| Formula | Symmetry | System | experiment | Method | Remark | Result |
|---|---|---|---|---|---|---|
| Hf4Te3Se | C2 | - | - | DFT-PBEsol | - | V/N 21.8 Å³ per atom |
| TaNiGe | Pnma | (001) surface, 10.7 Å film | - | DFT-HSE06 | doubtful: it includes the strain energy of another functional's geometry | E_surf 2.75 J m-2 |
| HfMo3Si3V2 | Amm2 | - | - | MACE-MPA-0 (machine-learned potential) | - | arithmetic mean of the Voigt and Reuss shear moduli 93.02 GPa; Young's modulus E in the Hill approximation 242.9 GPa; highest zone-center phonon frequency of the computed cell 442.9 cm-1; mixing enthalpy with respect to P-62m HfMoSi and P-62m VMoSi 17.59 meV/atom; Poisson's ratio (Voigt–Reuss–Hill average) 0.305; polycrystalline longitudinal sound velocity 6.424 km s⁻¹ |
| strontium metaniobate | P-31m | - | SrNb2O6 (monoclinic, P21/c): density 5.11 g/cm³ (298 K) | DFT-HSE06 | - | volumetric mass density 4.740 g/cm³; average nearest-neighbour interatomic distance 2.042 angstrom; cell length a 5.292 angstrom; length of lattice vector c 5.337 angstrom; mean interatomic distance between niobium and its 6 nearest neighbouring atoms 1.976 angstrom |
| Nb2Ta | - | slab model of the (001) surface, thickness ≈ 10 Å, Hf substituted for the outermost Nb | - | HSE12 | doubtful | electronic DOS in a window of about ±0.2 eV centered on the Fermi energy 0.980 states/eV per atom |
| GaMn2Ta | Fm-3m | neutral manganese vacancy defect, supercell of 32 atoms | - | DFT-PBEsol | - | electronic DOS in a window of about ±0.4 eV centered on the Fermi energy 0.745 states/eV per atom; spin polarisation of the electronic states near the Fermi level -66.61 %; total magnetic moment per cell 16.57 μ_B; maximum local spin moment 1.799 μ_B |
| ordered ZrS1.5Se0.5 | C2/m | phosphorus atom occupying a selenium lattice site, on 1 of 6 sublattice sites | - | r²SCAN+D3(BJ) | - | cell length a 16.22 angstrom; b-axis lattice constant 3.694 angstrom; length of lattice vector c 12.25 angstrom; average of the 3 shortest interatomic distances from the doping site 2.565 angstrom; atomic volume change ΔΩ/Ω0 -1.028 % |
| Pd2ScTi | P4/mmm | (110)-oriented surface, 4.5 Å slab | - | DFT-HSE06 | - | WF 3.65 eV |
| ordered HgGe0.5Si0.5P2 | I-4 | - | - | DFT (LDA) | doubtful | conduction-band effective mass 0.08 m_0 |
| Cs2F6KRh | Fm-3m | sodium atom occupying a potassium lattice site, on 1 of 4 sublattice sites | - | DFT-HSE06 | - | calculated largest energy gap near the Fermi level 4.220 eV; calculated energy gap between occupied and unoccupied states 4.220 eV |
| GeNiP3 | Cc | (010)-oriented surface, 15.8 Å slab | - | DFT-r2SCAN | - | average nearest-neighbour interatomic distance 2.227 angstrom; geometric slab thickness excluding atomic radii 14.45 angstrom; shortest nearest-neighbor distance 2.094 angstrom |
| AlCoIrMn | F-43m | (110)-oriented surface, 4.1 Å slab | - | PBEsol+SOC | doubtful | magnetic moment 0.95 μB per atom |
| AlIr3V2 | P4/mmm | - | - | SevenNet-0 (machine-learned potential) | - | formation enthalpy -0.60 eV atom⁻¹ |
| Nb4PtRh11 | I4/mmm | - | - | rev-vdW-DF2 | doubtful: the average over energy may be far from the value at the Fermi level itself, and can even change the other way | electronic DOS in a window of about ±0.4 eV centered on the Fermi energy 0.614 states/eV per atom |
| CaIn3Pd4Sr2 | C222 | yttrium atom occupying a strontium lattice site, on 1 of 6 sublattice sites | - | AM05 | - | electronic DOS in a window of about ±0.4 eV centered on the Fermi energy 0.568 states/eV per atom |
| SrAuSbTe3 | P21/m | - | - | rSCAN | - | calculated smallest direct gap 0.544 eV |
| Sc7CBr12 | R3 | Se substituting for Br (site 3 of 4), 1 in 24 | - | DFT-HSE06 | doubtful: the cells may be in different spin or electronic states, so their differences needn't come from the stated change | substitution energy E_sub 0.26 eV |
| fergusonite lanthanum orthoniobate | C2/c | hafnium atom occupying a niobium lattice site, on 1 of 4 sublattice sites | - | CAM-B3LYP | - | total magnetic moment per cell 1 μ_B; maximum local spin moment 0.476 μ_B |
| Al3GaN3P | Pm | - | - | DFT-HSE06 | - | calculated band gap 1.34 eV |
| ordered Ta1.5Nb0.5CN | P-6m2 | (11-20)-oriented surface, 4.5 Å slab | - | r²SCAN+SOC | - | WF 4.17 eV |
| 1T-titanium(IV) selenide | P-3m1 | - | - | r²SCAN-L | - | electronic DOS in a window of about ±0.4 eV centered on the Fermi energy 0.327 states/eV per atom |
| IrSiSr | P4/nmm | (100)-oriented surface, 12.2 Å slab | - | HSEsol | - | calculated band gap 0.00 eV |
| CaIn2Pd4 | - | slab model of the (100) surface, thickness ≈ 12 Å, indices referred to the ordered cell, Ba substituted for the outermost Ca | - | DFT-PBEsol | - | electronic DOS in a window of about ±0.2 eV centered on the Fermi energy 0.399 states/eV per atom |
| Bi2O6Sr | P-31m | neutral strontium antisite on the bismuth site, 27-atom simulation cell, with respect to the elemental phases | - | WC | doubtful: it includes the strain energy of another functional's geometry | defect formation enthalpy ΔHf 1.40 eV |
| B2C2Sr | I4/mcm | - | - | DFT-PBEsol | - | V/N 11.6 Å³ per atom |
| Na2O4PTl | I-42m | (100)-oriented surface, 14.1 Å slab | - | DFT-HSE06 | - | average nearest-neighbour interatomic distance 1.886 angstrom; geometric slab thickness excluding atomic radii 12.83 angstrom; shortest nearest-neighbor distance 1.530 angstrom |
| HgPb2S3 | C2/m | (100)-oriented surface, 12.0 Å slab | - | SCAN+rVV10 | - | EA 3.50 eV |
| Zr4CuGa | P4/mcc | - | - | r²SCAN+rVV10 | - | formation enthalpy -0.31 eV atom⁻¹ |
| FeSi3Zr3 | C2/m | gallium atom occupying a silicon lattice site (next to 3 Fe), on 1 of 18 sublattice sites | - | HSEsol | - | electronic DOS in a window of about ±0.4 eV centered on the Fermi energy 0.322 states/eV per atom |
| AsAuBi | P2_13 | (001)-oriented surface, 13.1 Å slab | - | DFT-r2SCAN | - | calculated band gap 0.00 eV |
| Mg4IrCu2 | R-3m | (0001) surface, 21.1 Å film | - | DFT-r2SCAN | - | WF 3.34 eV |
| AuMg2Sn | P4/mmm | (110)-oriented surface, 13.8 Å slab | - | DFT-r2SCAN | - | E_surf 0.71 J m-2 |